Computed values

crystal  symmetry  method  result
SrPbSiO₄  P2₁2₁2₁  r²SCAN  strontium electric field gradient (V_zz) 5.81 ×10²¹ V/m²; EFG asymmetry parameter η at the Sr site 0.17; modulus of the strontium nuclear quadrupole coupling e²Qq/h 42.9 MHz; position of the highest-frequency peak in the strontium NQR spectrum 7.13 MHz; lead electric field gradient (V_zz) -27.8 ×10²¹ V/m²; EFG asymmetry parameter η at the Pb site 0.49
Bi₆IrO₁₂  R-3  r²SCAN  bismuth electric field gradient (V_zz) -25.5 ×10²¹ V/m²; EFG asymmetry parameter η at the Bi site 0.86; modulus of the bismuth nuclear quadrupole coupling e²Qq/h 261 MHz; position of the highest-frequency peak in the bismuth NQR spectrum 40.7 MHz
YNb₂Co₉  R-3m  r²SCAN  yttrium electric field gradient (V_zz) 5.10 ×10²¹ V/m²; EFG asymmetry parameter η at the Y site 0.00; niobium electric field gradient (V_zz) 6.20 ×10²¹ V/m²; EFG asymmetry parameter η at the Nb site 0.00; modulus of the niobium nuclear quadrupole coupling e²Qq/h 47.9 MHz; position of the highest-frequency peak in the niobium NQR spectrum 7.99 MHz
ScIr₄ZnGa₂  P4/mmm  r²SCAN  scandium electric field gradient (V_zz) -0.23 ×10²¹ V/m²; EFG asymmetry parameter η at the Sc site 0.00; modulus of the scandium nuclear quadrupole coupling e²Qq/h 1.24 MHz; position of the highest-frequency peak in the scandium NQR spectrum 0.266 MHz; zinc electric field gradient (V_zz) 0.07 ×10²¹ V/m²; EFG asymmetry parameter η at the Zn site 0.00
Ir₆Zn₅Ge  Cmmm  r²SCAN  germanium electric field gradient (V_zz) -1.07 ×10²¹ V/m²; EFG asymmetry parameter η at the Ge site 0.74; modulus of the germanium nuclear quadrupole coupling e²Qq/h 5.07 MHz; position of the highest-frequency peak in the germanium NQR spectrum 0.807 MHz
BaCuP₂O₇  P-1  r²SCAN  barium electric field gradient (V_zz) -8.86 ×10²¹ V/m²; EFG asymmetry parameter η at the Ba site 0.29; modulus of the barium nuclear quadrupole coupling e²Qq/h 50.6 MHz; position of the highest-frequency peak in the barium NQR spectrum 25.6 MHz; copper electric field gradient (V_zz) -15.8 ×10²¹ V/m²; EFG asymmetry parameter η at the Cu site 0.06
Ca₂AgZnF₈  P-1  r²SCAN  zinc electric field gradient (V_zz) 11.9 ×10²¹ V/m²; EFG asymmetry parameter η at the Zn site 0.24; modulus of the zinc nuclear quadrupole coupling e²Qq/h 35.1 MHz; position of the highest-frequency peak in the zinc NQR spectrum 10.4 MHz
double perovskite Sr₂MnUO₆  -  r²SCAN+U  strontium electric field gradient (V_zz) -4.69 ×10²¹ V/m²; EFG asymmetry parameter η at the Sr site 0.33; modulus of the strontium nuclear quadrupole coupling e²Qq/h 34.6 MHz; position of the highest-frequency peak in the strontium NQR spectrum 5.71 MHz; manganese electric field gradient (V_zz) -0.51 ×10²¹ V/m²; EFG asymmetry parameter η at the Mn site 0.76
Ni₃Te₂  C2/m  r²SCAN+rVV10  tellurium electric field gradient (V_zz) -4.60 ×10²¹ V/m²; EFG asymmetry parameter η at the Te site 0.17
SnVF₂  C2/m  r²SCAN+U+rVV10  fluorine electric field gradient (V_zz) -3.80 ×10²¹ V/m²; EFG asymmetry parameter η at the F site 0.12
V2Cr2Mn  Cmcm  r²SCAN  manganese electric field gradient (V_zz) 1.99 ×10²¹ V/m²; EFG asymmetry parameter η at the Mn site 0.51; modulus of the manganese nuclear quadrupole coupling e²Qq/h 15.9 MHz; position of the highest-frequency peak in the manganese NQR spectrum 4.56 MHz
Ti2Ge  I4/mmm  r²SCAN  germanium electric field gradient (V_zz) -2.52 ×10²¹ V/m²; EFG asymmetry parameter η at the Ge site 0.13; modulus of the germanium nuclear quadrupole coupling e²Qq/h 11.9 MHz; position of the highest-frequency peak in the germanium NQR spectrum 1.98 MHz
Bi4Sb2S9  C2/c  r²SCAN+rVV10  antimony electric field gradient (V_zz) -18.8 ×10²¹ V/m²; EFG asymmetry parameter η at the Sb site 0.30; modulus of the antimony nuclear quadrupole coupling e²Qq/h 246 MHz; position of the highest-frequency peak in the antimony NQR spectrum 72.6 MHz
Ni₂RhSb₆  P-31m  r²SCAN  nickel electric field gradient (V_zz) 1.01 ×10²¹ V/m²; EFG asymmetry parameter η at the Ni site 0.00; modulus of the nickel nuclear quadrupole coupling e²Qq/h 3.94 MHz; position of the highest-frequency peak in the nickel NQR spectrum 1.97 MHz; rhodium electric field gradient (V_zz) -3.60 ×10²¹ V/m²; EFG asymmetry parameter η at the Rh site 0.00
Sc₂Rh₂Ga  Immm  r²SCAN  scandium electric field gradient (V_zz) -2.84 ×10²¹ V/m²; EFG asymmetry parameter η at the Sc site 0.15; modulus of the scandium nuclear quadrupole coupling e²Qq/h 15.1 MHz; position of the highest-frequency peak in the scandium NQR spectrum 3.23 MHz; rhodium electric field gradient (V_zz) -15.1 ×10²¹ V/m²; EFG asymmetry parameter η at the Rh site 0.94
Rb₄MnF₆  R-3c  r²SCAN+U  manganese electric field gradient (V_zz) 0.079 ×10²¹ V/m²; EFG asymmetry parameter η at the Mn site 0.00; modulus of the manganese nuclear quadrupole coupling e²Qq/h 0.630 MHz; position of the highest-frequency peak in the manganese NQR spectrum 0.189 MHz; fluorine electric field gradient (V_zz) 3.54 ×10²¹ V/m²; EFG asymmetry parameter η at the F site 0.20
Ba₄GeBi  C2/c  r²SCAN  germanium electric field gradient (V_zz) 7.61 ×10²¹ V/m²; EFG asymmetry parameter η at the Ge site 0.21; modulus of the germanium nuclear quadrupole coupling e²Qq/h 36.1 MHz; position of the highest-frequency peak in the germanium NQR spectrum 5.99 MHz; bismuth electric field gradient (V_zz) 16.6 ×10²¹ V/m²; EFG asymmetry parameter η at the Bi site 0.51
Ir₃InAl₂  P4/mmm  r²SCAN  indium electric field gradient (V_zz) -5.13 ×10²¹ V/m²; EFG asymmetry parameter η at the In site 0.00; modulus of the indium nuclear quadrupole coupling e²Qq/h 95.8 MHz; position of the highest-frequency peak in the indium NQR spectrum 16.0 MHz; aluminum electric field gradient (V_zz) -0.12 ×10²¹ V/m²; EFG asymmetry parameter η at the Al site 0.00
CaY₂S₃  P-3m1  r²SCAN  calcium electric field gradient (V_zz) -0.14 ×10²¹ V/m²; EFG asymmetry parameter η at the Ca site 0.00; modulus of the calcium nuclear quadrupole coupling e²Qq/h 0.136 MHz; position of the highest-frequency peak in the calcium NQR spectrum 0.029 MHz; yttrium electric field gradient (V_zz) 0.11 ×10²¹ V/m²; EFG asymmetry parameter η at the Y site 0.00
La₂PdPtZn  P2₁/m  r²SCAN  palladium electric field gradient (V_zz) 9.27 ×10²¹ V/m²; EFG asymmetry parameter η at the Pd site 0.92; modulus of the palladium nuclear quadrupole coupling e²Qq/h 148 MHz; position of the highest-frequency peak in the palladium NQR spectrum 39.6 MHz; zinc electric field gradient (V_zz) -3.01 ×10²¹ V/m²; EFG asymmetry parameter η at the Zn site 0.02
SrCa7Mn6Ti2O20  P1  r²SCAN+U  strontium electric field gradient (V_zz) -5.69 ×10²¹ V/m²; EFG asymmetry parameter η at the Sr site 0.63; modulus of the strontium nuclear quadrupole coupling e²Qq/h 42.0 MHz; position of the highest-frequency peak in the strontium NQR spectrum 6.77 MHz
LaAgGa₆  P4/mmm  r²SCAN  silver electric field gradient (V_zz) 2.15 ×10²¹ V/m²; EFG asymmetry parameter η at the Ag site 0.00
BaRh₂GaGe  I4mm  r²SCAN  gallium electric field gradient (V_zz) 4.99 ×10²¹ V/m²; EFG asymmetry parameter η at the Ga site 0.00; modulus of the gallium nuclear quadrupole coupling e²Qq/h 20.6 MHz; position of the highest-frequency peak in the gallium NQR spectrum 10.3 MHz; germanium electric field gradient (V_zz) 4.80 ×10²¹ V/m²; EFG asymmetry parameter η at the Ge site 0.00
AgAu₂Te₄  I4₁/a  r²SCAN+rVV10  silver electric field gradient (V_zz) 7.33 ×10²¹ V/m²; EFG asymmetry parameter η at the Ag site 0.00; tellurium electric field gradient (V_zz) -25.7 ×10²¹ V/m²; EFG asymmetry parameter η at the Te site 0.82
La₅IrS₄  I4/m  r²SCAN+rVV10  sulfur electric field gradient (V_zz) -1.27 ×10²¹ V/m²; EFG asymmetry parameter η at the S site 0.16; modulus of the sulfur nuclear quadrupole coupling e²Qq/h 2.13 MHz; position of the highest-frequency peak in the sulfur NQR spectrum 1.07 MHz
Ag₃In₂Ga₅  C2/c  r²SCAN  indium electric field gradient (V_zz) 5.99 ×10²¹ V/m²; EFG asymmetry parameter η at the In site 0.59; modulus of the indium nuclear quadrupole coupling e²Qq/h 112 MHz; position of the highest-frequency peak in the indium NQR spectrum 18.1 MHz
IrCuIn₂  Amm2  r²SCAN  copper electric field gradient (V_zz) 5.12 ×10²¹ V/m²; EFG asymmetry parameter η at the Cu site 0.97; modulus of the copper nuclear quadrupole coupling e²Qq/h 27.2 MHz; position of the highest-frequency peak in the copper NQR spectrum 15.6 MHz
AgTe5  Cm  r²SCAN+rVV10  silver electric field gradient (V_zz) 13.9 ×10²¹ V/m²; EFG asymmetry parameter η at the Ag site 0.79
AgC₃O₄N  Pbca  r²SCAN  silver electric field gradient (V_zz) -6.61 ×10²¹ V/m²; EFG asymmetry parameter η at the Ag site 0.58; nitrogen electric field gradient (V_zz) 2.36 ×10²¹ V/m²; EFG asymmetry parameter η at the N site 0.41; modulus of the nitrogen nuclear quadrupole coupling e²Qq/h 1.16 MHz; position of the highest-frequency peak in the nitrogen NQR spectrum 0.993 MHz
K₂Cd₂O₃  P2₁/c  r²SCAN  potassium electric field gradient (V_zz) 3.54 ×10²¹ V/m²; EFG asymmetry parameter η at the K site 0.36; modulus of the potassium nuclear quadrupole coupling e²Qq/h 5.16 MHz; position of the highest-frequency peak in the potassium NQR spectrum 2.63 MHz; cadmium electric field gradient (V_zz) 9.27 ×10²¹ V/m²; EFG asymmetry parameter η at the Cd site 0.47
Zr₅CuAl₂  Pbam  r²SCAN  copper electric field gradient (V_zz) 2.24 ×10²¹ V/m²; EFG asymmetry parameter η at the Cu site 0.19; modulus of the copper nuclear quadrupole coupling e²Qq/h 11.9 MHz; position of the highest-frequency peak in the copper NQR spectrum 5.99 MHz; aluminum electric field gradient (V_zz) 1.04 ×10²¹ V/m²; EFG asymmetry parameter η at the Al site 0.02
Sr2IrPdIn4  Amm2  r²SCAN  palladium electric field gradient (V_zz) 7.47 ×10²¹ V/m²; EFG asymmetry parameter η at the Pd site 0.16; modulus of the palladium nuclear quadrupole coupling e²Qq/h 119 MHz; position of the highest-frequency peak in the palladium NQR spectrum 35.6 MHz